First-principles data

r2SCAN gives CaRuGa2 (space group Pnma) a shortest Ru–Ga distance of 2.53 angstrom and a shortest Ca–Ru distance of 2.87 angstrom. r2SCAN+rVV10 gives AuSb2H4F16 (space group P-1) a bandgap pressure coefficient αP of -24.5 meV/GPa, a calculated slope of Eg versus the natural logarithm of volume of 0.49 eV, a calculated volume deformation potential of the minimum direct band gap of 0.55 eV and a bulk modulus under hydrostatic loading of 20.0 GPa.